First-principles data

| Crystal | Case | Functional | Remark | Result |
|---|---|---|---|---|
| amorphous In-Ga-Zn oxide (In:Ga:Zn = 4:2:3) | O atom (neighbours In at 2.07 Å (which has 5 O), In at 2.13 Å (5 O), In at 2.16 Å (6 O)), defect-free, quenched sample 3, rearranged to a lower form, 1 eV broadening, energy scale calibrated to ZnO's measured peak | r2SCAN with a full core hole | not checked against measurements; a learned potential made the glass | O K-edge σ_abs at peak 1 of 3 1.21 Mb; σ_peak (O K-edge, 2nd of 3 peaks) 0.59 Mb; absolute height of the 3rd of 3 oxygen K-edge absorption peaks 0.43 Mb |
| In-Ga-O in the amorphous phase (In:Ga at. ratio 1:1) | O atom (neighbours Ga at 1.89 Å (which has 4 O), In at 2.08 Å (4 O), In at 2.18 Å (5 O); 2.12 Å from the defect) at an O vacancy (charge +2; the missing O was bonded to 2 In and 1 Ga; nearest metals In at 2.2 Å, In at 2.4 Å, Ga at 2.8 Å, Ga at 3.1 Å and Ga at 3.4 Å), 1 eV broadening, energy scale calibrated to ZnO's measured peak | LAK with a full core hole on r2SCAN geometries | not checked against measurements; a learned potential made the glass; includes a lasting rearrangement of the glass | O K-edge σ_abs at peak 1 of 4 0.95 Mb; σ_peak (O K-edge, 2nd of 4 peaks) 0.66 Mb; absolute height of the 3rd of 4 oxygen K-edge absorption peaks 0.55 Mb; photoabsorption cross-section σ at O K-edge peak 4 of 4 0.43 Mb |
| non-crystalline In–Ga–Zn oxide with [In]:[Ga]:[Zn] = 4:1:1 | O atom (of a hydroxyl; neighbours In at 2.07 Å (which has 5 O), In at 2.16 Å (6 O); H at 0.999 Å; 1.0 Å from the defect) at interstitial H (charge +1; as a hydroxyl; nearest metals In at 2.7 Å, In at 2.8 Å, In at 2.9 Å, In at 3.0 Å and In at 3.1 Å), 1 eV broadening, energy scale calibrated to ZnO's measured peak | LAK with a full core hole on r2SCAN geometries | not checked against measurements; a learned potential made the glass; includes a lasting rearrangement of the glass | O K-edge σ_abs at peak 1 of 2 0.89 Mb; σ_peak (O K-edge, 2nd of 2 peaks) 1.15 Mb |
| a-Ga2O3 | O atom (of a hydroxyl; neighbours Ga at 1.88 Å (which has 4 O), Ga at 1.99 Å (5 O); H at 0.983 Å; 0.98 Å from the defect) at interstitial H (charge +1; as a hydroxyl; nearest metals Ga at 2.4 Å, Ga at 2.5 Å, Ga at 2.7 Å, Ga at 3.1 Å and Ga at 3.3 Å), 1 eV broadening, energy scale calibrated to ZnO's measured peak | r2SCAN with a full core hole | not checked against measurements; a learned potential made the glass; includes a lasting rearrangement of the glass | O K-edge σ_abs at peak 1 of 3 1.55 Mb; σ_peak (O K-edge, 2nd of 3 peaks) 1.02 Mb; absolute height of the 3rd of 3 oxygen K-edge absorption peaks 0.85 Mb |
| amorphous InGaZnO4 | O atom (of a hydroxyl; neighbours Zn at 1.99 Å (which has 4 O), Zn at 2.04 Å (6 O), In at 2.15 Å (6 O); H at 1.007 Å; 1.01 Å from the defect) at interstitial H (charge +1; as a hydroxyl; nearest metals Zn at 2.3 Å, Zn at 2.3 Å, Zn at 2.6 Å, Zn at 2.6 Å and In at 2.8 Å), 1 eV broadening, energy scale calibrated to ZnO's measured peak | r2SCAN with a full core hole | not checked against measurements; a learned potential made the glass | O K-edge σ_abs at peak 1 of 5 0.84 Mb; σ_peak (O K-edge, 2nd of 5 peaks) 0.85 Mb; absolute height of the 3rd of 5 oxygen K-edge absorption peaks 1.02 Mb; photoabsorption cross-section σ at O K-edge peak 4 of 5 1.08 Mb; photoabsorption cross-section σ at O K-edge peak 5 of 5 0.48 Mb |
| a-In2O3 | O atom (neighbours In at 2.04 Å (which has 5 O), In at 2.12 Å (6 O), In at 2.13 Å (5 O); 2.6 Å from the defect) at an O vacancy (charge +2; the missing O was bonded to 4 In; nearest metals In at 2.3 Å, In at 2.5 Å, In at 2.5 Å, In at 2.6 Å and In at 3.1 Å), 1 eV broadening, energy scale calibrated to ZnO's measured peak | r2SCAN with half a core hole | not checked against measurements; a learned potential made the glass | O K-edge σ_abs at peak 1 of 4 1.16 Mb; σ_peak (O K-edge, 2nd of 4 peaks) 0.87 Mb; absolute height of the 3rd of 4 oxygen K-edge absorption peaks 0.69 Mb; photoabsorption cross-section σ at O K-edge peak 4 of 4 0.48 Mb |
| non-crystalline In–Ga–Zn oxide with [In]:[Ga]:[Zn] = 3:1:1 | O atom (neighbours Ga at 1.86 Å (which has 4 O), In at 2.09 Å (5 O), In at 2.17 Å (6 O), In at 2.60 Å (6 O)), defect-free, quenched sample 3, 1 eV broadening, energy scale calibrated to ZnO's measured peak | r2SCAN with a full core hole | not checked against measurements; a learned potential made the glass | O K-edge σ_abs at peak 1 of 3 0.80 Mb; σ_peak (O K-edge, 2nd of 3 peaks) 1.01 Mb; absolute height of the 3rd of 3 oxygen K-edge absorption peaks 0.34 Mb |
| amorphous In-Ga oxide (In:Ga = 3:1) | O atom (of a hydroxyl; neighbours Ga at 1.91 Å (which has 5 O), Ga at 1.95 Å (5 O); H at 0.978 Å; 0.98 Å from the defect) at interstitial H (charge +1; as a hydroxyl; nearest metals Ga at 2.4 Å, In at 2.5 Å, Ga at 2.5 Å, In at 2.6 Å and In at 3.3 Å), 1 eV broadening, energy scale calibrated to ZnO's measured peak | r2SCAN with half a core hole | not checked against measurements; a learned potential made the glass | O K-edge σ_abs at peak 1 of 4 1.07 Mb; σ_peak (O K-edge, 2nd of 4 peaks) 1.39 Mb; absolute height of the 3rd of 4 oxygen K-edge absorption peaks 0.87 Mb; photoabsorption cross-section σ at O K-edge peak 4 of 4 0.59 Mb |
| non-crystalline In–Ga–Zn oxide with [In]:[Ga]:[Zn] = 2:1:1 | O atom (of a hydroxyl; neighbours In at 2.17 Å (which has 6 O), In at 2.25 Å (6 O), In at 2.29 Å (6 O); H at 0.967 Å; 0.97 Å from the defect) at interstitial H (charge +1; as a hydroxyl; nearest metals In at 2.7 Å, In at 2.7 Å, In at 2.8 Å, In at 3.2 Å and Ga at 3.4 Å), 1 eV broadening, energy scale calibrated to ZnO's measured peak | LAK with a full core hole on r2SCAN geometries | not checked against measurements; a learned potential made the glass | O K-edge σ_abs at peak 1 of 2 1.28 Mb; σ_peak (O K-edge, 2nd of 2 peaks) 0.85 Mb |
| non-crystalline In–Ga–Zn oxide with [In]:[Ga]:[Zn] = 2:2:1 | O atom (neighbours In at 2.08 Å (which has 5 O), In at 2.13 Å (5 O), In at 2.13 Å (6 O)), defect-free, quenched sample 1, 1 eV broadening, energy scale calibrated to ZnO's measured peak | r2SCAN with a full core hole | not checked against measurements; a learned potential made the glass | O K-edge σ_abs at peak 1 of 2 1.00 Mb; σ_peak (O K-edge, 2nd of 2 peaks) 0.70 Mb |
| non-crystalline In–Ga–Zn oxide with [In]:[Ga]:[Zn] = 2:1:2 | O atom (neighbours In at 2.05 Å (which has 5 O), In at 2.08 Å (5 O), In at 2.15 Å (6 O)), defect-free, quenched sample 3, 1 eV broadening, energy scale calibrated to ZnO's measured peak | r2SCAN with half a core hole | not checked against measurements; a learned potential made the glass | O K-edge σ_abs at peak 1 of 3 0.88 Mb; σ_peak (O K-edge, 2nd of 3 peaks) 0.96 Mb; absolute height of the 3rd of 3 oxygen K-edge absorption peaks 0.65 Mb |
| non-crystalline In–Ga–Zn oxide with [In]:[Ga]:[Zn] = 1:1:2 | O atom (neighbours Zn at 1.94 Å (which has 3 O), Zn at 1.96 Å (4 O), Zn at 2.11 Å (4 O), Zn at 2.26 Å (4 O); 2.72 Å from the defect) at an O vacancy (charge 0; the missing O was bonded to 1 In, 1 Ga and 2 Zn; nearest metals Ga at 1.7 Å, Zn at 1.7 Å, In at 1.8 Å, Zn at 2.3 Å and In at 3.4 Å), 1 eV broadening, energy scale calibrated to ZnO's measured peak | r2SCAN with half a core hole | not checked against measurements; a learned potential made the glass | O K-edge σ_abs at peak 1 of 3 1.19 Mb; σ_peak (O K-edge, 2nd of 3 peaks) 1.05 Mb; absolute height of the 3rd of 3 oxygen K-edge absorption peaks 0.58 Mb |
| non-crystalline In–Ga–Zn oxide with [In]:[Ga]:[Zn] = 1:1:4 | O atom (neighbours Ga at 1.84 Å (which has 4 O), Zn at 1.99 Å (4 O), Zn at 2.02 Å (4 O)), defect-free, quenched sample 1, 1 eV broadening, energy scale calibrated to ZnO's measured peak | LAK with a full core hole on r2SCAN geometries | not checked against measurements; a learned potential made the glass | O K-edge σ_abs at peak 1 of 4 0.98 Mb; σ_peak (O K-edge, 2nd of 4 peaks) 0.72 Mb; absolute height of the 3rd of 4 oxygen K-edge absorption peaks 0.68 Mb; photoabsorption cross-section σ at O K-edge peak 4 of 4 0.48 Mb |
| non-crystalline In–Ga–Zn oxide with [In]:[Ga]:[Zn] = 5:1:6 | O atom (neighbours Zn at 2.06 Å (which has 4 O), In at 2.09 Å (4 O), In at 2.12 Å (5 O); 2.04 Å from the defect) at an O vacancy (charge +2; the missing O was bonded to 4 In; nearest metals In at 1.8 Å, In at 2.2 Å, In at 2.2 Å, In at 2.8 Å and In at 3.6 Å), 1 eV broadening, energy scale calibrated to ZnO's measured peak | r2SCAN with half a core hole | not checked against measurements; a learned potential made the glass; includes a lasting rearrangement of the glass | O K-edge σ_abs at peak 1 of 3 1.12 Mb; σ_peak (O K-edge, 2nd of 3 peaks) 0.65 Mb; absolute height of the 3rd of 3 oxygen K-edge absorption peaks 0.67 Mb |
| In-Zn-O in the amorphous phase (In:Zn at. ratio 1:1) | O atom (of a hydroxyl; neighbours In at 2.09 Å (which has 5 O), Zn at 2.21 Å (5 O), In at 2.24 Å (6 O); H at 1.005 Å; 1.0 Å from the defect) at interstitial H (charge +1; as a hydroxyl; nearest metals In at 2.5 Å, In at 2.7 Å, In at 2.7 Å, Zn at 2.8 Å and Zn at 2.9 Å), 1 eV broadening, energy scale calibrated to ZnO's measured peak | r2SCAN with a full core hole | not checked against measurements; a learned potential made the glass; includes a lasting rearrangement of the glass | absorption cross-section at the only O K-edge peak 1.43 Mb |
| non-crystalline In–Ga–Zn oxide with [In]:[Ga]:[Zn] = 10:1:1 | O atom (neighbours Ga at 1.87 Å (which has 4 O), In at 2.11 Å (5 O), In at 2.22 Å (5 O)), defect-free, quenched sample 1, 1 eV broadening, energy scale calibrated to ZnO's measured peak | r2SCAN with half a core hole | not checked against measurements; a learned potential made the glass | O K-edge σ_abs at peak 1 of 3 0.95 Mb; σ_peak (O K-edge, 2nd of 3 peaks) 1.17 Mb; absolute height of the 3rd of 3 oxygen K-edge absorption peaks 0.61 Mb |